gaseous Ni(CO)(N2) (name: carbonyl(dinitrogen)nickel) was studied in binary-encounter-Bethe (BEB) theory on G0W0 levels//ωB97X-D3(BJ) (remark: not checked against measurements), where its peak total electron-impact ionization cross section equals 11.2 Å² and its electron energy at the peak of the ionization cross section equals 103 eV. The reaction Ge-O-H* + SiCl4 → Ge-O-SiCl3* + HCl (next cycle's ligand exchange; following O-H* + GeCl4 → O-GeCl3* + HCl and then O-GeCl3* + H2O → O-GeCl2(OH)* + HCl and then O-GeCl2(OH)* + H2O → O-GeCl(OH)2* + HCl and then O-GeCl(OH)2* + H2O → O-Ge(OH)3* + HCl; the grafted Ge is bonded to one O of the surface) on (101)-oriented alpha-cristobalite SiO2 with a silanol number of 4.9 OH/nm2 (all single silanols) (1.63 nm² surface cell) was studied in HSE06-D3(BJ)//r²SCAN+rVV10 with a ωB97M-V cluster correction (remark: not checked against measurements), where its adsorption energy before reaction (negative if bound) equals -0.48 eV, its reaction energy (from the separated reactants to the separated products) equals -0.54 eV, its reaction energy (from the separated reactants to the adsorbed products, before desorption) equals -0.81 eV and its desorption energy of the gaseous product equals 0.27 eV. Within r²SCAN-D4//ωB97X-D3(BJ), the gas-phase dissociative ionization e⁻ + ScCp2H → ScCpH⁺ + Cp + 2 e⁻ (remark: not checked against measurements) is found to have a thermochemical threshold energy at 0 K of 10.14 eV. Within RPBE on rescaled r²SCAN geometries, the Ag-P pair (Ag on Cu's site and P on Cu's site) in Cu (No. 225) (3.61 Å pair in a 108-site cell, parent sites 3.57 Å apart, 4 host atoms common to both first shells) (remark: the same calculation in r2SCAN missed its lab check on indium's pairs in Cu and Ag) is found to have a binding energy (positive if they attract) of 0.000 eV.